First-principles data

r²SCAN shifted to the HSE06 gap gives Ca2MnP2 [Ibam, no. 72] a refractive index at long wavelengths of 2.86, an electronic permittivity of 8.21, a refractive index at 589 nm of 3.47, a birefringence at long wavelengths of 0.179, a birefringence at 589 nm of 0.342 and an onset of direct absorption at 1 per μm of 2.25 eV.